ferroelectric orthorhombic hafnium dioxide, complex of N on the O site and Sc on the Hf site, defect charge +3, O site with CN = 3, C1 point symmetry by DFT-r2SCAN -> average N–O bond length over 2 bonds to the defect N 1.361 Å, total spin magnetic moment 1 Bohr magnetons
rutile GeO2 (space group P42/mnm), Ga on Ge's site next to N on O's site, charge +4, C1 symmetry by DFT-r2SCAN -> average N–O bond length over 2 bonds to the defect N 1.268 Å, total spin magnetic moment 0 Bohr magnetons